First-principles data

Within GGA-PBEsol, V2NbGe [Ama2] is found to have a compression modulus of 192 GPa.
HT-PtTiGe ((001) in-plane biaxial strain of -2.25%, no out-of-plane cell relaxation) was studied in BLYP, where its calculated E_gap equals 0.00 eV.
Au3Y2Si [Pmm2] (+0.5% equibiaxial strain in (100)) was studied in r²SCAN, where its lattice parameter a equals 3.571 Å, its b-axis lattice constant equals 4.405 Å, its c-axis lattice parameter equals 8.032 Å, its ρ equals 10.47 g/cm3, its mean nearest-neighbour distance equals 2.727 Å and its minimum first-shell coordination distance d_min of Au equals 2.487 Å.
GaRu2Sc3 [P4/mmm] (-2% equibiaxial strain in (001)) was studied in r2SCAN+D3(BJ)-ATM, where its density of states within about 0.2 eV of the Fermi energy equals 0.445 states/eV per atom, its strain energy per atom equals 9.383 meV atom⁻¹ and its average in-plane normal stress (+ tensile, − compressive) equals -4.631 GPa.
Within GGA-PBEsol, Si3GeC6 [Cm] is found to have an optical transition energy (median) of 6.731 eV.
Ru4OsCrTa6 [Immm] was studied in r²SCAN, where its atomic volume equals 15.5 Å³ per atom.
Within MACE-MPA-0 (machine-learned potential), VFeCoNi [Pmmm] is found to have a lowest zone-center optical phonon frequency (negative if imaginary) of 151.8 cm⁻¹.
NiTa2TiSi4 [Pmm2] was studied in PET-OMat-S (machine-learned potential), where its lowest zone-center optical phonon frequency (negative if imaginary) equals 86.50 cm⁻¹.